Simulation summary

* HfSTe, free-standing 2D crystal: optB86b-vdW density of states within about 0.2 eV of the Fermi energy 0.224 states/eV per atom